DFT results

| crystal | space group | system | theory | longest distance from Si to its first shell of neighbours [Å] | strain normal to the (001) plane [%] |
|---|---|---|---|---|---|
| GeSiO4 | Cmmm | +2.4% biaxial strain in the (001) plane | DFT (PBEsol) | 1.856 | -1.258 |